Simulation summary

## MgPd3Zn2 in P4/mmm, tetragonal
r2SCAN results
remark: metallic, and in good metals electrons carry most of the heat
bulk modulus divided by modulus of rigidity: 2.41
longitudinal sound velocity: 4.83 km/s
shear wave velocity: 2.49 km/s
average elastic wave velocity vm: 2.79 km/s
ΘD: 341 K
minimum lattice thermal conductivity: 0.92 W/m·K

## TiNb2Mn3 in P4/mmm, tetragonal
r2SCAN results
remark: metallic, and in good metals electrons carry most of the heat
bulk modulus divided by modulus of rigidity: 2.29
longitudinal sound velocity: 6.31 km/s
shear wave velocity: 3.32 km/s
average elastic wave velocity vm: 3.71 km/s
ΘD: 460 K
minimum lattice thermal conductivity: 1.2 W/m·K

## YMgAu in P-62m, hexagonal
r2SCAN results
remark: metallic, and in good metals electrons carry most of the heat
bulk modulus divided by modulus of rigidity: 3.04
longitudinal sound velocity: 3.81 km/s
shear wave velocity: 1.82 km/s
average elastic wave velocity vm: 2.05 km/s
ΘD: 216 K
minimum lattice thermal conductivity: 0.52 W/m·K

## HoNi2P2 in I4/mmm
r2SCAN results
remark: metallic, and in good metals electrons carry most of the heat
bulk modulus divided by modulus of rigidity: 1.74
longitudinal sound velocity: 5.86 km/s
shear wave velocity: 3.34 km/s
average elastic wave velocity vm: 3.71 km/s
ΘD: 461 K
minimum lattice thermal conductivity: 1.2 W/m·K

## ScTi2Sb in Cmcm, orthorhombic
r2SCAN results
remark: metallic, and in good metals electrons carry most of the heat
bulk modulus divided by modulus of rigidity: 2.05
longitudinal sound velocity: 5.45 km/s
shear wave velocity: 2.97 km/s
average elastic wave velocity vm: 3.31 km/s
ΘD: 362 K
minimum lattice thermal conductivity: 0.85 W/m·K

## Sc2ZrNbN4 in P2/m, monoclinic
r2SCAN results
remark: metallic, and in good metals electrons carry most of the heat
bulk modulus divided by modulus of rigidity: 1.49
longitudinal sound velocity: 8.88 km/s
shear wave velocity: 5.29 km/s
average elastic wave velocity vm: 5.85 km/s
ΘD: 777 K
minimum lattice thermal conductivity: 2.2 W/m·K

## BaZr(AsO4)2 in C2/m
r2SCAN results
bulk modulus divided by modulus of rigidity: 1.59
longitudinal sound velocity: 4.66 km/s
shear wave velocity: 2.73 km/s
average elastic wave velocity vm: 3.02 km/s
ΘD: 357 K
minimum lattice thermal conductivity: 0.88 W/m·K

## MgNbPd4 in C2/m, monoclinic
r2SCAN results
remark: metallic, and in good metals electrons carry most of the heat
bulk modulus divided by modulus of rigidity: 2.87
longitudinal sound velocity: 4.94 km/s
shear wave velocity: 2.41 km/s
average elastic wave velocity vm: 2.71 km/s
ΘD: 323 K
minimum lattice thermal conductivity: 0.87 W/m·K

## RhSbF6 in Fm-3m, cubic
r2SCAN results
bulk modulus divided by modulus of rigidity: 2.82
longitudinal sound velocity: 5.90 km/s
shear wave velocity: 2.89 km/s
average elastic wave velocity vm: 3.25 km/s
ΘD: 371 K
minimum lattice thermal conductivity: 0.96 W/m·K

## SmTe3 in Cmcm, orthorhombic
r2SCAN+rVV10 results
remark: metallic, and in good metals electrons carry most of the heat
bulk modulus divided by modulus of rigidity: 1.82
longitudinal sound velocity: 3.31 km/s
shear wave velocity: 1.86 km/s
average elastic wave velocity vm: 2.07 km/s
ΘD: 197 K
minimum lattice thermal conductivity: 0.40 W/m·K

## Zr4GeC2Sb in P-6m2, hexagonal
r2SCAN results
remark: metallic, and in good metals electrons carry most of the heat
bulk modulus divided by modulus of rigidity: 2.08
longitudinal sound velocity: 5.86 km/s
shear wave velocity: 3.17 km/s
average elastic wave velocity vm: 3.54 km/s
ΘD: 408 K
minimum lattice thermal conductivity: 1.0 W/m·K

## Mg2Cu2Ga3 in C2/m, monoclinic
r2SCAN results
remark: metallic, and in good metals electrons carry most of the heat
bulk modulus divided by modulus of rigidity: 2.06
longitudinal sound velocity: 4.89 km/s
shear wave velocity: 2.66 km/s
average elastic wave velocity vm: 2.96 km/s
ΘD: 350 K
minimum lattice thermal conductivity: 0.89 W/m·K

## Sr4Cu2Fe3O8Se2 in I4/mmm, tetragonal
r2SCAN results
remark: metallic, and in good metals electrons carry most of the heat
bulk modulus divided by modulus of rigidity: 1.78
longitudinal sound velocity: 5.18 km/s
shear wave velocity: 2.93 km/s
average elastic wave velocity vm: 3.26 km/s
ΘD: 399 K
minimum lattice thermal conductivity: 1.0 W/m·K

## YFeGe2O7 in C2/m, monoclinic
r2SCAN+U results
bulk modulus divided by modulus of rigidity: 4.04
longitudinal sound velocity: 5.62 km/s
shear wave velocity: 2.43 km/s
average elastic wave velocity vm: 2.74 km/s
ΘD: 353 K
minimum lattice thermal conductivity: 1.1 W/m·K

## Y3Rh2AuZn3 in P-62m, hexagonal
r2SCAN results
remark: metallic, and in good metals electrons carry most of the heat
bulk modulus divided by modulus of rigidity: 2.83
longitudinal sound velocity: 4.25 km/s
shear wave velocity: 2.08 km/s
average elastic wave velocity vm: 2.34 km/s
ΘD: 260 K
minimum lattice thermal conductivity: 0.65 W/m·K

## Ba2PtZn in R3m, rhombohedral
r2SCAN+rVV10 results
remark: metallic, and in good metals electrons carry most of the heat
bulk modulus divided by modulus of rigidity: 2.85
longitudinal sound velocity: 2.25 km/s
shear wave velocity: 1.10 km/s
average elastic wave velocity vm: 1.23 km/s
ΘD: 111 K
minimum lattice thermal conductivity: 0.22 W/m·K